Simulation summary

Formula  Space group  System  Theory  Remark  Result
alpha-AlF3  R-3c  interstitial Cl  DD-RSH-CAM  a lower state may be missing; a further charge may be stable; the carriers may be the host's own; a charge may not be stable; the guest may have taken a host atom's site; this method missed its lab check  max. stable charge state q 3 e
Cu  Fm-3m  adsorbed atomic S on the (111) surface, unreconstructed, with the A step (close-packed, with a square microfacet), on the vicinal (557) surface with terraces 12.4 Å wide, one S per 7.6 Å of step, with S at the step, bonded to 2 Cu of the step's edge, 2 Cu of the step's foot and 1 Cu of the terrace  PBEsol  converged only to about 0.04 eV  work function minus that of the bare surface 0.11 eV
CH₃CH₂CH₂* → CH₃CHCH₂* + H* on Ru/Si-terminated RuSi(110) with the CsCl structure  -  -  rev-vdW-DF2  this method missed its lab check  activation barrier relative to the adsorbed reactant 0.73 eV
bare TiN(100) slab  -  MoO2Cl2 adsorbed on a full inhibitor layer of ethanethiol (bound by EtSH → C2H5S* + ½ H2; 5.0 per nm²), A = 1.78 nm², P = 10 Pa  transition-state theory on r²SCAN+rVV10  not checked against measurements; with estimated vibrations  log10(θ) at adsorption-desorption equilibrium for the intact molecule, 400 °C, reactions ignored -11.2